First-principles data

Q: What does r2SCAN+D3(BJ) give for HSe in #92?
A: The mean electron mass is 0.89 m_e.

Task: estimate the r²SCAN result for cubic scandium oxide in #206.
Answer: mean electron mass 1.15 m_e

Task: estimate the PBE+D3 result for Li2CdZnP2 in #160.
Answer: mean electron mass 0.09 m_e

Q: What does PBE+D3(BJ) give for Sb2PAsS6 in #8?
A: The mean electron mass is 0.59 m_e.

Task: estimate the GGA-PBEsol result for AlNbO4 (aluminum niobate) in #115 (remark: doubtful).
Answer: mean electron mass 0.68 m_e

Task: estimate the DFT-LDA result for BAs in F-43m (on the lattice of BP).
Answer: mean electron mass 0.29 m_e

Task: estimate the rev-vdW-DF2 result for ZrSn2S3Se3 in #156 (remark: doubtful: the gap is so narrow that the bands may be inverted).
Answer: mean electron mass 0.48 m_e

Task: estimate the r²SCAN result for HfWO5 in #26.
Answer: mean electron mass 1.86 m_e